Simulation summary

Q: What does rev-vdW-DF2 give for the chalcopyrite zinc tin phosphide(110) surface (I-42d) (8.0 Å thick film) (remark: doubtful: it includes the strain energy of another functional's geometry)?
A: The surface energy is 0.86 J/m2.

Q: What does LDA give for the CuMgO2(001) surface (I41/amd) (4.5 Å thick film)?
A: The surface energy is 0.64 J/m2.